First-principles data

With DFT (LDA), we obtain for the (10-10) surface of La2Zn6Ge3 (space group P-62m) (19.7 Å film) (remark: doubtful: it includes the strain energy of another functional's geometry) a surface energy of 1.20 J/m2. Calculations on the (100) surface of InCu4Au4 (space group I4/m) (12.1 Å thick) with DFT-PBEsol yield a surface energy of 1.26 J/m2. Calculations on the (110) surface of WFePt2 (space group P4/mmm) (5.8 Å film) with EAM (force field) yield a surface energy of 2.39 J/m2. Calculations on the (001) surface of LaBiO4 (space group C2/c) (4.1 Å film) with BLYP (remark: doubtful: it includes the strain energy of another functional's geometry) yield a surface energy of 0.45 J/m2. Calculations on the (11-20) surface of AlZnBa2 (space group R3m) (6.7 Å thick) with BEEF-vdW (remark: doubtful: it includes the strain energy of another functional's geometry) yield a surface energy of 0.49 J/m2. With rev-vdW-DF2, we obtain for the (100) surface of Mo8Nb2Hf (space group C2/m) (7.8 Å thick) (remark: doubtful: it includes the strain energy of another functional's geometry) a surface energy of 3.33 J/m2. Calculations on the (111) surface of NiCo3 (space group Pm-3m) (6.0 Å thick) with LDA+SOC (remark: doubtful: it includes the strain energy of another functional's geometry) yield a surface energy of 2.70 J/m2. With SevenNet-0 (machine-learned potential), we obtain for the (100) surface of BiTi2Hf2Sb (space group I4mm) (7.9 Å thick) a surface energy of 1.26 J/m2. With r²SCAN+SOC, we obtain for the (110) surface of Sn4Au5Cu (space group I4) (11.8 Å thick) (remark: doubtful: it includes the strain energy of another functional's geometry) a surface energy of 0.54 J/m2. Calculations on the (001) surface of CuMn4S8 (space group F-43m) (9.2 Å thick) with DFT-PBEsol (remark: not the ground state; doubtful) yield a surface energy of 0.20 J/m2. With r²SCAN+D3(BJ), we obtain for the (10-10) surface of ZnAu4LaMg2 (space group R-3m) (5.2 Å thick) a surface energy of 1.21 J/m2. With hybrid DFT (HSE06), we obtain for the (010) surface of Hg4BeTe5 (space group Cm) (8.9 Å thick) a surface energy of 0.12 J/m2. Calculations on the (100) surface of Cu2SiSe3 (space group Cmc21) (11.5 Å thick) with r²SCAN+D4 (remark: doubtful: it includes the strain energy of another functional's geometry) yield a surface energy of 0.34 J/m2. With EAM (force field), we obtain for the (110) surface of AgNiPt2 (space group P4/mmm) (7.7 Å thick) a surface energy of 2.02 J/m2. Calculations on the (100) surface of Pt4Rh3Ru2 (space group C2/m) (5.5 Å thick) with HSEsol (remark: doubtful: it includes the strain energy of another functional's geometry) yield a surface energy of 3.20 J/m2. With SevenNet-l3i5 (machine-learned potential), we obtain for the (110) surface of SnPd8 (space group I4/mmm) (11.7 Å thick) a surface energy of 1.37 J/m2. Calculations on the (100) surface of Ta2ZrC (space group Cmmm) (9.6 Å thick) with r²SCAN+rVV10 (remark: doubtful: it includes the strain energy of another functional's geometry) yield a surface energy of 2.53 J/m2. Calculations on the (110) surface of MgPt2Al (space group P4/mmm) (6.1 Å film) with r²SCAN+SOC (remark: doubtful: it includes the strain energy of another functional's geometry) yield a surface energy of 1.63 J/m2. Calculations on the (11-20) surface of Ru3Ir (space group P-6m2) (5.4 Å film) with vdW-DF-cx (remark: doubtful: it includes the strain energy of another functional's geometry) yield a surface energy of 4.13 J/m2. With DFT-PBEsol, we obtain for the (11-20) surface of Ni2PtCo3 (space group P3m1) (7.7 Å thick) a surface energy of 2.42 J/m2. Calculations on the (100) surface of AlPd2LaMg (space group P4/nmm) (12.8 Å thick) with DFT-PBEsol yield a surface energy of 1.12 J/m2. Calculations on the (110) surface of AlNiRuMn (space group F-43m) (8.2 Å thick) with SOGGA (remark: doubtful: it includes the strain energy of another functional's geometry) yield a surface energy of 2.48 J/m2. Calculations on the (001) surface of AlTa (space group I41/amd) (10.7 Å thick) with hybrid DFT (HSE06) (remark: doubtful: it includes the strain energy of another functional's geometry) yield a surface energy of 1.94 J/m2. Calculations on the (110) surface of Ti2CoCu (space group P4mm) (8.6 Å film) with SevenNet-l3i5 (machine-learned potential) yield a surface energy of 1.61 J/m2. With DFT-PBEsol, we obtain for the (11-20) surface of MoCrCN (space group P3m1) (7.0 Å thick) a surface energy of 2.80 J/m2. Calculations on the (001) surface of PtBiS (space group P213) (6.3 Å film) with HSEsol+SOC (remark: doubtful: it includes the strain energy of another functional's geometry) yield a surface energy of 0.48 J/m2. With r²SCAN+SOC, we obtain for the (110) surface of ZnBa3N2O (space group P4/mmm) (8.6 Å thick) a surface energy of 0.43 J/m2. Calculations on the (10-10) surface of Cu4Sc3Si2 (space group P-62m) (16.4 Å thick) with MACE-MPA-0 (machine-learned potential) yield a surface energy of 1.67 J/m2. With DFT (r2SCAN), we obtain for the (10-10) surface of Nb2HfC3 (space group P-3m1) (8.3 Å thick) a surface energy of 3.67 J/m2. With PET-MAD-S 1.6 (machine-learned potential), we obtain for the (100) surface of V2InYO8 (space group I-4m2) (3.5 Å thick) a surface energy of 0.72 J/m2. Calculations on the (100) surface of Ga2NiRuLa (space group P4/nmm) (8.7 Å thick) with DFT (r2SCAN) yield a surface energy of 1.38 J/m2. With DFT (r2SCAN), we obtain for the (110) surface of HgZnSSe (space group P2221) (4.1 Å film) a surface energy of 0.23 J/m2.